## YRhZn (P31m, No. 157), neutral yttrium antisite on the zinc site (Y_Zn), 27-atom cell
HISS results
density of electronic states g(E) within roughly 0.4 eV on either side of the Fermi level: 0.434 states/eV per atom

## ZrNiCuZn (F-43m), neutral Cu vacancy, 32-atom cell
HSE12s results
density of electronic states g(E) within roughly 0.4 eV on either side of the Fermi level: 0.613 states/eV per atom

## Pd13Cu3 (Amm2, No. 38)
r2SCAN+D3(BJ) results
density of electronic states g(E) within roughly 0.4 eV on either side of the Fermi level: 1.357 states/eV per atom

## Sn3Ge11 (R3m, No. 160), tin-site silicon (Si_Sn) (site 2 of 3), 1 in 9
LDA results
density of electronic states g(E) within roughly 0.4 eV on either side of the Fermi level: 0.061 states/eV per atom

## Ba3ScNb2O9 (P-3m1)
r2SCAN results
density of electronic states g(E) within roughly 0.4 eV on either side of the Fermi level: 0.216 states/eV per atom

## CoSeBr (Pmmn, No. 59)
r2SCAN+rVV10 results
density of electronic states g(E) within roughly 0.4 eV on either side of the Fermi level: 0.286 states/eV per atom
spin polarization P close to the Fermi level: 17.49 %
maximum local spin moment: 0.135 μ_B

## Mg3Ag2Al7 (R-3m, No. 166)
HSEsol results
density of electronic states g(E) within roughly 0.4 eV on either side of the Fermi level: 0.283 states/eV per atom

## Sc3HfZr2Ir6 (Cmmm, No. 65)
M11-L results
density of electronic states g(E) within roughly 0.4 eV on either side of the Fermi level: 0.479 states/eV per atom

## Pd3Ni4 (R3m, No. 160), nickel-site manganese (Mn_Ni) (site 4 of 4), 6.25% Mn
r2SCAN results
density of electronic states g(E) within roughly 0.4 eV on either side of the Fermi level: 0.825 states/eV per atom
spin polarization P close to the Fermi level: -61.01 %
net μ_spin per cell: 19.74 μ_B
maximum local spin moment: 3.905 μ_B

## Ti4Rh3Co (P4/mmm), Zr substituting for Ti (13-fold site), 1 in 16
PBEsol results
density of electronic states g(E) within roughly 0.4 eV on either side of the Fermi level: 1.120 states/eV per atom
spin polarization P close to the Fermi level: 2.63 %
maximum local spin moment: 0.670 μ_B

## ZrNiInSe3 (Cmcm, No. 63), nickel-site cobalt (Co_Ni), 1 in 6
r2SCAN results
remark: doubtful: the cells may differ in a second way, such as a distortion that only some of them made, so their differences needn't come from the stated change
density of electronic states g(E) within roughly 0.4 eV on either side of the Fermi level: 0.349 states/eV per atom

## V3Mn4Si (R-3m), Pb substituting for Si, 1 in 4
r2SCAN results
remark: doubtful
density of electronic states g(E) within roughly 0.4 eV on either side of the Fermi level: 0.548 states/eV per atom
spin polarization P close to the Fermi level: 20.63 %
net μ_spin per cell: 17.96 μ_B
maximum local spin moment: 2.700 μ_B

## Zr4GeP2 (P21/m, No. 11), neutral phosphorus vacancy (V_P), 28-atom cell
r2SCAN results
density of electronic states g(E) within roughly 0.4 eV on either side of the Fermi level: 0.519 states/eV per atom

## MnAgZn (P4/nmm), neutral C interstitial, 24-atom cell
HSE06 results
density of electronic states g(E) within roughly 0.4 eV on either side of the Fermi level: 0.302 states/eV per atom
spin polarization P close to the Fermi level: -19.02 %
net μ_spin per cell: 28.2 μ_B
maximum local spin moment: 3.868 μ_B

## TaNbSi2P2 (P4mm)
HSEsol results
density of electronic states g(E) within roughly 0.4 eV on either side of the Fermi level: 0.180 states/eV per atom

## MgPd7Te2 (I4/mmm, No. 139), neutral palladium interstitial (Pd_i), 30-atom cell
PBEsol results
density of electronic states g(E) within roughly 0.4 eV on either side of the Fermi level: 0.461 states/eV per atom

## Sr2Au (I4/mcm, No. 140), neutral nitrogen interstitial defect (N_i), 24-atom cell
r2SCAN results
density of electronic states g(E) within roughly 0.4 eV on either side of the Fermi level: 0.627 states/eV per atom

## HfNbCN (P3m1), neutral Hf vacancy (next to 6 N), 32-atom cell
PBEsol results
density of electronic states g(E) within roughly 0.4 eV on either side of the Fermi level: 0.315 states/eV per atom

## LaCu2SnSb (Cmme), Pd substituting for Cu (5-fold site), 1 in 12
HSE06 results
density of electronic states g(E) within roughly 0.4 eV on either side of the Fermi level: 0.158 states/eV per atom

## HfZrNiGeSi (Cm)
AM05 results
density of electronic states g(E) within roughly 0.4 eV on either side of the Fermi level: 0.519 states/eV per atom

## Mg2Pd3Sn2 (R3m), Cd substituting for Pd (site 2 of 3), 1 in 12
optB86b-vdW results
density of electronic states g(E) within roughly 0.4 eV on either side of the Fermi level: 0.378 states/eV per atom

## Fe2PtNi2 (P4mm), Al substituting for Ni (site 1 of 4), 25% Al
r2SCAN results
density of electronic states g(E) within roughly 0.4 eV on either side of the Fermi level: 0.751 states/eV per atom
spin polarization P close to the Fermi level: -52.69 %
net μ_spin per cell: 13.87 μ_B
maximum local spin moment: 3.208 μ_B

## Nb2CN (Imm2)
SOGGA results
density of electronic states g(E) within roughly 0.4 eV on either side of the Fermi level: 0.487 states/eV per atom
alloy formation enthalpy from the P-6m2 parent compounds NbN and NbC: -37.73 meV atom⁻¹

## Ti2Ta2CoRu3Al8 (Fmm2)
r2SCAN results
density of electronic states g(E) within roughly 0.4 eV on either side of the Fermi level: 0.618 states/eV per atom
alloy formation enthalpy from the P4mm parent compounds TiTaCo2Al4 and TiTaRu2Al4: 11.98 meV atom⁻¹